First-principles data

crystal; space group; method; result
CrMnCsF6; Imma, orthorhombic; PBE; "largest atomic moment 4.09 μB; magnetisation 0.00 T; lead of parallel spins over the best other order -9 meV per magnetic atom"
Sn2RbIF4; Amm2, orthorhombic; HSE06; volume 25.2 Å³ per atom
LaNaS2; R-3m, rhombohedral; r²SCAN+rVV10; formation energy -2.11 eV per atom
Ga3AgGd2; P3m1, trigonal; r2SCAN; "shear modulus 48 GPa; Young's modulus 119 GPa"